Computed values

r2SCAN meta-GGA predicts that Ir2ScTi in P4/mmm has a bare intraband plasma frequency ħω_p of 5.39 eV, a minimum Drude plasma frequency over polarization directions of 3.83 eV, a lowest plasmon energy ħω_pl of 11.74 eV, a total solar absorptance of an opaque surface of 43 %, a fraction of daylight transmitted by a 10-nm-thick film of 26 % and a spectral extent of optical hyperbolicity of 0.00 eV. r2SCAN meta-GGA predicts that Ni9Sc2Sr in R-3m has a magnitude of the Sc quadrupole coupling constant of 4.77 MHz and a highest ν_NQR(Sc) of 1.02 MHz. r2SCAN meta-GGA predicts that Ni3PtSi4 in Pm has a n(Ni 3d) per atom summed over filled states of 8.9, a centre of gravity of the occupied Ni 3d states with respect to the Fermi energy of -3.02 eV, a n(Pt 5d) per atom summed over filled states of 8.9, a centre of gravity of the occupied Pt 5d states with respect to the Fermi energy of -5.19 eV, a n(Si 3p) per atom summed over filled states of 2.9 and a centre of gravity of the occupied Si 3p states with respect to the Fermi energy of -4.86 eV. r²SCAN+U gives Zn3Mn3(AsO4)4 in P21/c a nearest-neighbour As–O distance of 1.66 Å, a nearest-neighbour Zn–O distance of 1.87 Å and a nearest-neighbour Mn–O distance of 2.04 Å. r2SCAN meta-GGA predicts that Na6(AsF6)F6 in P-1 has a nearest-neighbour As–F distance of 1.74 Å, a F–F nearest-neighbor distance of 2.03 Å and a nearest-neighbour Na–F distance of 2.15 Å. r2SCAN meta-GGA gives Al2CoSc in Cmcm an elastic constant C44 of 71.9 GPa, an elastic constant C55 of 111 GPa and an elastic constant C66 of 49.6 GPa. r2SCAN meta-GGA gives Cs3NO3 in I4cm a nearest-neighbour N–O distance of 1.26 Å and a nearest-neighbour Cs–O distance of 2.74 Å. r2SCAN meta-GGA gives F6KRbRu in P312 an average Bader volume per Rb atom of 27.8 Å³, an average Bader volume per K atom of 19.6 Å³, an average Bader volume per Ru atom of 10.6 Å³ and an average Bader volume per F atom of 17.3 Å³.